First-principles data

[r2SCAN with HSE06 band edges] Tb3Cu3Sb4 [I-43d], V on Cu's site (remark: further charges may be stable; 4f levels left out): charge-state transition level (−/0) referenced to the VBM = 0.20 eV, charge-state transition level (−/0) under the CBM = 0.38 eV